Simulation summary

aqueous cleavage of the Ti-N bond of Ti(OH)3-NHTi(OH)3 (a cluster model of the oxidised surface of a nitride of Ti) by NH2OH (by its O), 3 further explicit waters, etchant at 1 mol/L, a path on which the metal first binds the new group | LC-ωPBE-D3(BJ)/SMD//B3LYP-D4 (remark: this method missed its lab check; includes the metal's uptake of water; the metal may hold too few waters; forms with a further bridge, which can be much lower, were left out) | Gibbs energy of the reactant complex relative to the separated reactants (25 °C): -15.2 kJ/mol | Gibbs energy of the first intermediate relative to the separated reactants (with the bond whole and a new group other than water on the metal, 25 °C): -4.4 kJ/mol | Gibbs energy of the second intermediate relative to the separated reactants (with the bond whole and a new group other than water on the metal, 25 °C): -38.1 kJ/mol | Gibbs energy of the product complex relative to the separated reactants (25 °C): -96.6 kJ/mol
reaction Rh(CH3C(O)CHC(CH2)O)(acac)2* → Rh(acac)2* + CH3C(O)CHC(CH2)O* on Rh(111), acac: acetylacetonate | optB88-vdW//rev-vdW-DF2 (remark: the same calculation in rev-vdW-DF2 missed its lab check) | activation barrier from the adsorbed reactant: 0.92 eV
elemental silicon-I, complex formed by oxygen at an interstitial site and gold at a substitutional site (O_i–Au_Si), charge 0, Cs symmetry, local vibrational mode: the 2nd highest of 2, mostly of atoms other than the defect's O | PBEsol at r2SCAN's lattice | harmonic wavenumber (64-site cell, one k-point): 573 cm-1
amorphous mixed oxide of indium, gallium and zinc in the atomic proportions 4:2:3, O atom (bonded to 2 In, 1 Ga and 1 Zn; 3.55 Å from the defect) at an O vacancy holding one H (charge -1; as H on metal; the missing O was bonded to 2 In and 2 Ga; nearest metals In at 1.5 Å, Zn at 1.7 Å, In at 2.3 Å, Ga at 2.8 Å and Ga at 3.7 Å) | DFT-r2SCAN (remark: not checked against measurements; a learned potential made the glass; metals trap two of the electrons, and in HSE06 such forms are almost never as stable as charge +1; without the cell's charged background, about 0.2 eV higher per unit of positive charge; with the core hole its sign may differ) | initial-state O 1s binding-energy shift (relative to its element's mean in the defect-free film): 0.00 eV | initial-state O 1s binding-energy shift (relative to the same atom without the defect): -0.11 eV
gaseous GeBr3I⁺, doublet, cation of: tribromoiodogermane | ωB97X-D3(BJ) | highest Hirshfeld spin population on one Br atom: 0.32 | Hirshfeld spin population on the I atom: 0.68
cubic diamond (carbon), cobalt at a substitutional site (Co_C), charge +1, no free-carrier scattering, 1e20 defects/cm³ | r2SCAN + T-matrix and Boltzmann transport (remark: this method missed its lab check on dopants that give free carriers) | reduction of the lattice thermal conductivity at 300 K: 73 % | added thermal resistivity at 300 K: 1.2 m K/kW
homogeneous gas reaction MoCl4 + SiH3 → MoCl3 + SiH3Cl (abstraction route) | r2SCAN-D4//ωB97X-D3(BJ) (remark: the same calculation in ωB97M-V missed its lab check on activation energies) | activation enthalpy at 298 K (from separated reactants, quartet path): -31.2 kJ/mol
electron-induced dipolar dissociation of gaseous CF3CF2CH3 into CH3CF2⁺ and CF3⁻, parent molecule: 1,1,1,2,2-pentafluoropropane | r2SCAN-D4//ωB97X-D3(BJ) (remark: not checked against measurements) | thermochemical threshold energy at 0 K: 10.01 eV
gaseous ZrCpH, name: (cyclopentadienyl)hydridozirconium | binary-encounter-Bethe (BEB) theory on Hartree-Fock orbitals with an ωB97M-V threshold (remark: not checked against measurements; Hartree-Fock's electronic state may differ from DFT's) | total electron-impact ionization cross section at 8 eV: 0.552 Å² | total electron-impact ionization cross section at 10 eV: 1.43 Å² | total electron-impact ionization cross section at 12 eV: 3.03 Å² | total electron-impact ionization cross section at 15 eV: 5.07 Å² | total electron-impact ionization cross section at 20 eV: 8.48 Å² | total electron-impact ionization cross section at 30 eV: 13.0 Å²
amorphous form of InGaZnO4, Zn atom (bonded to 4 O; 3.94 Å from the defect) at interstitial H (charge +1; as a hydroxyl; nearest metals Zn at 2.2 Å, Ga at 2.4 Å, In at 2.7 Å, Ga at 2.8 Å and In at 2.9 Å) | DFT-r2SCAN (remark: such values missed their lab check; a learned potential made the glass) | quadrupole coupling C_Q of ⁶⁷Zn: -13.1 MHz | field-gradient asymmetry η: 0.52
Al (aluminium) [Fm-3m, No. 225], interstitial O paired with Co substituting for Al, 108-site supercell, 4.41 Å apart, sharing 1 host neighbour, O beside 4 Al | DFT-r2SCAN | magnetic moment of Co: 0.10 μB | magnetic moment of O: 0.00 μB
reaction of the F⁻ anion with the silicon nitride model compound Si(NH2)2F-NHSiH3 to break the Si–N bond under aqueous conditions, 4 further explicit waters, etchant at 1 mol/L, associative path | r2SCAN-D4/SMD//B3LYP-D4 (remark: this method missed its lab check) | Gibbs energy of the third intermediate relative to the separated reactants (adduct, 25 °C): 12.4 kJ/mol | Gibbs energy of the fourth intermediate relative to the separated reactants (adduct, 25 °C): 30.8 kJ/mol | Gibbs energy of the fifth transition state relative to the separated reactants (Si-N breaks, 25 °C): 41.2 kJ/mol | Gibbs energy of the product complex relative to the separated reactants (25 °C): -30.2 kJ/mol
neutral I atom interacting with a neutral Ta atom in vacuum, lowest electronic state found, spin-unrestricted | scalar-relativistic r2SCAN | net number of unpaired spins (1 Å apart): 0.00 | net number of unpaired spins (1.1 Å apart): 0.00 | net number of unpaired spins (1.2 Å apart): 0.00 | net number of unpaired spins (1.3 Å apart): 0.00 | net number of unpaired spins (1.4 Å apart): 2 | net number of unpaired spins (2.2 Å apart): 4
surface reaction NbI5(ads) + SiCl3(ads) → NbI4(ads) + SiCl3I(ads) on Si-terminated NbSi2(10-12) | rev-vdW-DF2 (remark: further bonds break past the saddle) | Nb-I distance in the transition state (breaking bond): 3.35 Å | I-Si distance in the transition state (forming bond): 3.26 Å | magnitude of the transition state's imaginary frequency (rigid slab): 52 cm-1 | net Bader charge on the adsorbate in the transition state: -1.26 e | zero-point correction to the forward barrier: -0.01 eV
HCHO(ads) on bare α-phase Al2O3(0001), coverage 0.73 per nm², intact | HSE06-D3//r2SCAN+rVV10 | adsorption energy (negative if bound): -1.71 eV
the aqueous cleavage of the Ge-H bond of Ge(OH)3-H by HF2⁻, 3 further explicit waters, etchant at 1 mol/L, associative path | ωB97M-V/C-PCM//B3LYP-D4 (remark: this method missed its lab check; the change with temperature is unreliable; ωB97M-V's barriers for Ge and SiGe are far above those from measured etch rates) | log10 of the Eyring rate per bond in s⁻¹ (80 °C, 1 mol/L of etchant): -4.5
monoclinic hafnium(IV) oxide, iron on the hafnium site (Fe_Hf), charge -2, spin 2, about C1 symmetry, nucleus: O with 3 Hf at 2.08 to 2.19 Å and 1 Fe at 2.31 Å, 2.31 Å from the atom with the most spin | DFT-HSE06 | net p spin on the atom (in its PAW sphere): 0.020 electrons
EtSH adsorbed on hydroxylated bixbyite In2O3(111), with 3.4 bridging OH per nm², coverage 0.56 per nm², intact | r2SCAN+rVV10 (remark: at best metastable, as a reacted form is lower in r2SCAN+rVV10) | net Bader charge on the adsorbate: 0.09 e | vacuum level shift on adsorption: -0.30 eV
amorphous In-Ga-Zn oxide (In:Ga:Zn = 3:2:1), O atom (bonded to 1 In and 2 Ga; 3.90 Å from the defect) at interstitial H (charge -1; as H on metal; nearest metals Ga at 1.8 Å, In at 2.0 Å, Zn at 2.4 Å, In at 2.5 Å and Ga at 2.8 Å) | HSE06 on r2SCAN geometries (remark: such values missed their lab check; a learned potential made the glass; usually not the lowest form at this charge; includes a lasting rearrangement of the glass) | quadrupole coupling C_Q of ¹⁷O: 3.61 MHz
polar orthorhombic Hf0.5Zr0.5O2 (space group Pca2_1) with 3.12% of the cations replaced by Ta and 1.56% of the anions replaced by N, stress-free, one quasi-random Zr16Hf15TaO63N cell | DFT-HSE06 (remark: not checked against measurements) | lattice constant a: 5.255 Å | lattice constant b: 5.041 Å | lattice constant c: 5.071 Å
vapor-phase elimination of atomic Br from NbO2Br to give NbO2 | CCSD(T)//ωB97X-D3(BJ) (remark: not checked against measurements; some of this molecule's thresholds have a large triples correction) | bond dissociation energy at 0 K: 4.04 eV
gas-phase reaction HfCl3(NHMe) → HfCl3 + NHMe | a collision-limit estimate on ωB97M(2)//PBE0-D3(BJ) (remark: not checked against measurements) | log10 of an upper bound on the high-pressure rate constant in s⁻¹ (200 °C): -28.4 | log10 of an upper bound on the high-pressure rate constant in s⁻¹ (300 °C): -20.2 | log10 of an upper bound on the high-pressure rate constant in s⁻¹ (400 °C): -14.5
one Re atom on free-standing graphene with a six-atom hole (one ring) whose 6 rim atoms each carry one F | RPBE on r2SCAN+rVV10 geometries (remark: the same calculation in r2SCAN+rVV10 missed its lab check; a second code binds it more weakly; a lower state that displaces an atom of the sheet isn't counted) | binding energy (at its deepest site, against the free atom, positive if bound): 0.00 eV
IrAl [Pm-3m], free-standing 0.64 nm thick (110) film, 3 atomic layers, 300 K, current along [001] | PBEsol + non-self-consistent spin-orbit coupling on rescaled r2SCAN geometries (remark: not checked against measurements) | ballistic conductance per width (Fermi level shifted by -0.2 eV): 8.45 G₀/nm | ballistic conductance per width (Fermi level shifted by -0.1 eV): 8.98 G₀/nm | ballistic conductance per width (Fermi level shifted by +0.1 eV): 8.07 G₀/nm | ballistic conductance per width (Fermi level shifted by +0.2 eV): 8.00 G₀/nm